DFT results

Crystal  Case  Theory  Remark  Result
BBB on the (0001) surface of ruthenium  -  r2SCAN+rVV10//rev-vdW-DF2  the same calculation in rev-vdW-DF2 missed its lab check  formation energy referenced to gas-phase BH3 and H2 -4.30 eV
Σ3 (111) twin boundary in B20 CoSi  -  r2SCAN + Landauer transport  this method missed its lab check on pure metals' clean boundaries; sensitive to the cell, as the crystal has few channels; may not be converged  Sharvin-corrected specific resistance 97.4 fΩ m²; average reflection probability R 86.8 %; Landauer–Büttiker conductance per unit area 0.008913 ×10¹⁵ S/m²
reaction CH3C(CH2)CH2* + O* → CH3C(CH)CH2* + OH* on the W(110) surface  -  optB88-vdW//rev-vdW-DF2  the same calculation in rev-vdW-DF2 missed its lab check  activation energy Ea (reference: reactants adsorbed separately) 1.45 eV
non-crystalline In-Ga oxide of metal composition In:Ga = 1:2  O atom (neighbours Ga at 1.89 Å (which has 3 O), In at 2.12 Å (5 O), In at 2.31 Å (5 O), In at 2.38 Å (6 O); 3.38 Å from the defect) at an O vacancy (charge +1; the missing O was bonded to 3 Ga; nearest metals Ga at 1.8 Å, Ga at 2.0 Å, Ga at 2.2 Å, In at 3.3 Å and Ga at 3.4 Å)  HSE06 on r2SCAN geometries  not checked against measurements; a learned potential made the glass; this form is never the stable one in HSE06  isotropic ¹⁷O hyperfine constant a_iso -53.0 MHz; ¹⁷O hyperfine principal value (smallest in magnitude) -37.9 MHz; ¹⁷O HFC tensor principal value of intermediate magnitude -38.2 MHz; ¹⁷O hyperfine coupling Azz (largest-magnitude principal value) -82.8 MHz
H2 on Rh(211) with 15.0 preadsorbed H atoms per nm²  1.07 nm² cell  rev-vdW-DF2  a pose with a barely broken bond is lower; an adsorbed state may be short-lived; only a state on top of the layer, and a chemisorbed one may have been missed; it may split as it lands  net charge of the adsorbed species by Bader analysis -0.01 e; ΔΦ_ads -0.01 eV; highest-frequency harmonic mode of the adsorbate 4272 cm^-1
amorphous In-Ga-Zn oxide (In:Ga:Zn = 1:2:1)  O atom (bonded to 3 Ga; 2.90 Å from the defect) at an O vacancy (charge +2; the missing O was bonded to 3 Ga; nearest metals Ga at 2.5 Å, Ga at 2.6 Å, Ga at 2.8 Å, Zn at 3.5 Å and Ga at 3.6 Å)  HSE06 on r2SCAN geometries  such values missed their lab check; a learned potential made the glass; includes a lasting rearrangement of the glass  ¹⁷O C_Q 5.44 MHz
alpha-MoTe2  phosphorus at the tellurium position (P_Te)  DD-RSH-CAM  a further charge may be stable; this method missed its lab check  maximum stable charge state 0.00 e; q_min (lowest stable charge state) -1 e
wurtzite-structure GaN with 33.3% of its cation sites occupied by Gd  (0001) film at -3% biaxial strain, one quasi-random Ga32Gd16N48 cell, single domain  r²SCAN  not checked against measurements  stress-form piezoelectric constant (e33) 0.63 C/m2; stress-form piezoelectric constant (e31) -0.77 C/m2; stress-form piezoelectric constant (e15) -0.68 C/m2; e31,f piezoelectric coefficient of a substrate-clamped film -1.05 C/m2